{"formula": "TlGaSSe", "sg": "#187", "case": "+2% uniaxial deformation along [11̄00]", "xc": "PBE+D3(BJ)", "mean strain normal to the load axis [%]": -0.550}
{"formula": "MgHfHg₆", "sg": "#187", "case": "-0.75% uniaxial deformation along [0001]", "xc": "r2SCAN", "mean strain normal to the load axis [%]": 0.322}
{"formula": "Zr₆CoAl₂", "sg": "#189", "case": "+4.5% uniaxial deformation along [112̄0]", "xc": "PBEsol", "mean strain normal to the load axis [%]": -1.203}
{"formula": "kesterite Cu₂ZnSnSe₄", "case": "-1.5% uniaxial deformation along [001]", "xc": "PBE", "mean strain normal to the load axis [%]": 0.573}
{"formula": "SnPbGe₂", "sg": "#115", "case": "-1% uniaxial deformation along [001]", "xc": "PBEsol", "mean strain normal to the load axis [%]": 0.339}
{"formula": "RuCoNiSi6", "sg": "P3m1", "case": "-2% uniaxial strain along [1-100]", "xc": "PBEsol", "mean strain normal to the load axis [%]": 0.720}
{"formula": "AgAl", "sg": "#166", "case": "+1.6% uniaxial deformation along [0001]", "xc": "PBE", "mean strain normal to the load axis [%]": -0.475}
{"formula": "TiCoNiSi₆", "sg": "#156", "case": "-2% uniaxial deformation along [11̄00]", "xc": "PBEsol", "mean strain normal to the load axis [%]": 0.656}
{"formula": "InAlN₂", "sg": "#156", "case": "-1.5% uniaxial deformation along [0001]", "xc": "PBEsol", "mean strain normal to the load axis [%]": 0.408}
{"formula": "TiMoN₂", "sg": "#174", "case": "-1% uniaxial deformation along [112̄0]", "xc": "r2SCAN", "mean strain normal to the load axis [%]": 0.279}
{"formula": "GeSiO₄", "sg": "#173", "case": "-1.5% uniaxial deformation along [0001]", "xc": "PBEsol", "mean strain normal to the load axis [%]": 0.590}
{"formula": "ScAg2", "sg": "I4/mmm", "case": "+0.5% uniaxial strain along [110]", "xc": "PBE", "mean strain normal to the load axis [%]": -0.091}